First-principles data

At the r²SCAN+rVV10 level, InSeO3F [P21/m] shows an energy of formation of -1.6 eV per atom. At the DFT-PBEsol level, B5N3PAs [Imm2] shows an energy of formation of -0.4 eV per atom. According to SOGGA, Ti4In2CO [P-3m1] has an energy of formation of -1.1 eV per atom. According to DFT-HSE06, Ni3Ga2Al [P4/mmm] has an energy of formation of -0.5 eV per atom. At the DFT-HSE06 level, WAlSe4 [Cmmm] shows an energy of formation of -0.3 eV per atom. According to TM, ordered Mg0.4Zn0.6Se [R3m] (remark: doubtful: it includes the strain energy of another functional's geometry) has an energy of formation of -0.9 eV per atom. According to DFT-PBEsol, V4SiSe8 [F-43m] has an energy of formation of -0.7 eV per atom. According to DFT-PBEsol, Ta2Pt3 [I4/mmm] has an energy of formation of -0.6 eV per atom. According to r²SCAN+SOC, NbMo4Pt2Ru [P-4m2] has an energy of formation of -0.2 eV per atom. At the N12 level, RhInBr6 [C2] (remark: doubtful: it includes the strain energy of another functional's geometry) shows an energy of formation of -0.6 eV per atom. According to WC, Ca3NBi [P63/mmc] (remark: doubtful: it includes the strain energy of another functional's geometry) has an energy of formation of -1.1 eV per atom. According to MACE-MPA-0 (machine-learned potential), La2RuSe [P4/mmm] has an energy of formation of -1.0 eV per atom. According to r²SCAN-L, Ag2InScSe3S [P1] (remark: doubtful: it includes the strain energy of another functional's geometry) has an energy of formation of -0.8 eV per atom. At the RPA@r²SCAN level, B4AsP3 [Cm] shows an energy of formation of -0.4 eV per atom. According to rVV10, ordered SnS0.5Se1.5 [Pmn21] has an energy of formation of -0.3 eV per atom. At the PET-MAD-S 1.6 (machine-learned potential) level, Cd2BN2Cl [C2/c] shows an energy of formation of -0.6 eV per atom. According to DFT-r2SCAN, Zr2Pt [Immm] has an energy of formation of -0.8 eV per atom. At the DFT-PBEsol level, K2PBr5 [I4mm] shows an energy of formation of -1.2 eV per atom. According to DFT-r2SCAN, Pt3Zn [Cmmm] has an energy of formation of -0.4 eV per atom. According to r²SCAN+SOC, Ca2AgCd [P4/mmm] has an energy of formation of -0.3 eV per atom. At the DFT-PBEsol level, Zn3Ge3P3Sb2As [Cm] shows an energy of formation of -0.1 eV per atom. At the DFT-PBEsol level, ordered Si0.5Ge0.125Sn0.375 [R3m] shows an energy of formation of 0.2 eV per atom. At the r²SCAN+D3(BJ)-ATM level, MgScGa2 [P4/mmm] shows an energy of formation of -0.5 eV per atom. According to DFT-HSE06, eta-Ti3N2 has an energy of formation of -1.2 eV per atom.